Simulation summary

crystal; system; functional; remark; result
C replacing Si at the interface between Si(111) and SiO2, graded interface structure; 1.95×10¹⁴/cm²; hybrid DFT (HSE06); "an idealized interface; this method failed its lab check"; "segregation energy from bulk Si -0.37 eV; electron potential energy step due to the dopant, SiO2 side minus Si side -0.04 eV"
P substituting for Ge or Si at the interface of Ge grown on Si0.25Ge0.75(001); 0.79×10¹⁴/cm²; DFT (r2SCAN); the alloy is an ordered stand-in; "segregation energy from bulk Si0.25Ge0.75 0.00 eV; segregation energy from bulk Ge -0.02 eV"
substitutional In on the Si site at the ZrSi(001)/Si(111) interface; 1.95×10¹⁴/cm²; hybrid DFT (HSE06); "the contact is strongly strained; an idealized interface; the same calculation in r2SCAN failed its lab check"; "segregation energy from bulk Si -1.08 eV; segregation energy from bulk ZrSi -1.54 eV; impurity energy in bulk ZrSi relative to bulk silicon 0.46 eV"
B in place of Ge or Si at the interface of Ge on Si0.25Ge0.75(001); 1.59×10¹⁴ per cm²; DFT (r2SCAN); the alloy is an ordered stand-in; "segregation energy from bulk Si0.25Ge0.75 -0.08 eV; segregation energy from bulk Ge 0.02 eV; partitioning energy (bulk Ge minus bulk Si0.25Ge0.75) -0.10 eV"
substitutional Te on the Ge site at the GaAs/Ge(110) interface; 1.46×10¹⁴/cm²; hybrid DFT (HSE06); -; segregation energy from bulk Ge -0.30 eV
substitutional Sn on the Si site at the Ti5Si3(10-11)/Si(001) interface; 1.69×10¹⁴/cm²; DFT (r2SCAN); "another sort of site lies lower; the contact is strongly strained; an idealized interface; this method failed its lab check"; "segregation energy from bulk Si -0.42 eV; segregation energy from bulk Ti5Si3 -1.38 eV; impurity energy in bulk Ti5Si3 relative to bulk silicon 0.97 eV"
Cl_i at the SiO2/Si(001) interface (interface model with a dimer); 0.84×10¹⁴/cm²; DFT (r2SCAN); "an idealized interface; this method failed its lab check"; "segregation energy from bulk Si -2.56 eV; electron potential energy step due to the dopant, SiO2 side minus Si side -0.09 eV"
TiN(001)/In0.5Ga0.5As(001) interface with Se substituted for As; 1.44×10¹⁴/cm²; DFT (r2SCAN); "the reference site may not be converged; an idealized interface; this method failed its lab check on Si and Ge"; segregation energy from bulk In0.5Ga0.5As -1.16 eV
substitutional As on the Si site at the NiSi(101)/Si(111) interface; 1.95×10¹⁴/cm²; hybrid DFT (HSE06); "a lone dopant may differ; an idealized interface; the same calculation in r2SCAN failed its lab check"; "segregation energy from bulk Si -1.08 eV; segregation energy from bulk NiSi -1.09 eV; impurity energy in bulk NiSi relative to bulk silicon 0.02 eV; Schottky barrier height change for electrons relative to the clean interface 0.10 eV"
substitutional N at the SiO2/Si(110) interface, Si site, abrupt interface model; 1.59×10¹⁴/cm²; hybrid DFT (HSE06); "another sort of site lies lower; an idealized interface; this method failed its lab check"; "segregation energy from bulk Si -2.28 eV; electron potential energy step due to the dopant, SiO2 side minus Si side -0.16 eV"
In_Si at the C49-TiSi2(021)/Si(110) interface; 0.6×10¹⁴/cm²; DFT (r2SCAN); "the contact is strongly strained; the reference site may not be converged; an idealized interface; this method failed its lab check"; "segregation energy from bulk Si -1.32 eV; E_seg (bulk C49-TiSi2 → interface) -0.82 eV"
Te in place of As at the interface of Pd(001) on GaAs(001); 1.56×10¹⁴ per cm²; hybrid DFT (HSE06); "the reference site may not be converged; a lone dopant may differ; an idealized interface; the same calculation in r2SCAN failed its lab check on Si and Ge"; segregation energy from bulk GaAs -1.23 eV
F as an interstitial at the interface of SiO2 on Si0.75Ge0.25(001); 1.66×10¹⁴ per cm²; DFT (r2SCAN); "another sort of site lies lower; a lone dopant may differ; an idealized interface; this method failed its lab check"; segregation energy from bulk Si0.75Ge0.25 -1.57 eV
substitutional Si on the Ge site at the GaAs/Ge(001) interface; 1.55×10¹⁴/cm²; hybrid DFT (HSE06); -; "segregation energy from bulk Ge -0.07 eV; change in ΔE_v and ΔE_c (GaAs − Ge) -0.03 eV"
Zn_Ga substitutional defect at the interface between Ag(110) and GaAs(110); 0.73×10¹⁴/cm²; DFT (r2SCAN); "the reference site may not be converged; an idealized interface; this method failed its lab check on Si and Ge"; segregation energy from bulk GaAs -0.56 eV
As-terminated ErAs(001)/GaAs(001) contact with O dopant on the interfacial As site; 1.56×10¹⁴/cm²; DFT (r2SCAN); "the reference site may not be converged; a lone dopant may differ; an idealized interface; this method failed its lab check on Si and Ge"; "segregation energy from bulk GaAs -3.03 eV; segregation energy from bulk ErAs -1.19 eV; impurity energy difference (ErAs bulk minus GaAs bulk) -1.85 eV"
interstitial hydrogen segregated at the PtSi(110)/Si0.5Ge0.5(111) interface; 1.25×10¹⁴/cm²; DFT (r2SCAN); "another sort of site lies lower; an idealized interface; this method failed its lab check"; "segregation energy from bulk Si0.5Ge0.5 -1.58 eV; segregation energy from bulk PtSi -1.50 eV; impurity energy difference (PtSi bulk minus Si0.5Ge0.5 bulk) -0.08 eV"
NiSi(001)/Si(001) junction with Sc replacing Ni at the interface; 0.56×10¹⁴/cm²; DFT (r2SCAN); "another sort of site lies lower; a nearly equal site gives another shift; the contact is strongly strained; an idealized interface; this method failed its lab check"; segregation energy from bulk NiSi -2.30 eV
interstitial chlorine segregated at the NiSi2(001)/Si(001) interface; 1.69×10¹⁴/cm²; DFT (r2SCAN); "another sort of site lies lower; a lone dopant may differ; an idealized interface; this method failed its lab check"; "segregation energy from bulk Si -1.73 eV; segregation energy from bulk NiSi2 -4.27 eV; impurity energy in bulk NiSi2 relative to bulk silicon 2.54 eV; Schottky barrier height change for electrons relative to the clean interface 0.24 eV"
Sn in place of Si at the interface of NiSi2(001) on Si(001); 1.69×10¹⁴ per cm²; DFT (r2SCAN); "an idealized interface; this method failed its lab check"; "segregation energy from bulk Si -0.02 eV; segregation energy from bulk NiSi2 -0.80 eV; impurity energy in bulk NiSi2 relative to bulk silicon 0.78 eV; Schottky barrier height change for electrons relative to the clean interface -0.03 eV"
Ge substituting for Si at the SiO2/4H-SiC(0001) interface; 1.74×10¹⁴/cm²; DFT (r2SCAN); "an idealized interface; this method failed its lab check"; "impurity segregation energy at the interface with respect to the 4H-SiC bulk -0.12 eV; dopant-induced potential step at the SiO2/SiC interface (positive when SiO2 bands rise relative to SiC) -0.02 eV"
H as an interstitial at the interface of CoSi2(001) on Si(001), sevenfold; 1.69×10¹⁴ per cm²; hybrid DFT (HSE06); "the contact is strongly strained; an idealized interface; the same calculation in r2SCAN failed its lab check"; "segregation energy from bulk Si -2.14 eV; segregation energy from bulk CoSi2 -0.96 eV; impurity energy in bulk CoSi2 relative to bulk silicon -1.18 eV"
Bi impurity on a mixed (Ge,Si) site at the interface between NiSi0.5Ge0.5(10-1) and Si0.5Ge0.5(111); 1.88×10¹⁴/cm²; hybrid DFT (HSE06); "an idealized interface; the same calculation in r2SCAN failed its lab check"; "segregation energy from bulk Si0.5Ge0.5 -1.14 eV; segregation energy from bulk NiSi0.5Ge0.5 -0.93 eV; impurity energy difference (NiSi0.5Ge0.5 bulk minus Si0.5Ge0.5 bulk) -0.21 eV; Schottky barrier height change for electrons relative to the clean interface -0.05 eV"
substitutional In on the Si site at the PtSi(110)/Si(111) interface; 0.65×10¹⁴/cm²; DFT (r2SCAN); "an idealized interface; this method failed its lab check"; "segregation energy from bulk Si -1.99 eV; segregation energy from bulk PtSi -0.89 eV; Schottky barrier height change for electrons relative to the clean interface 0.04 eV"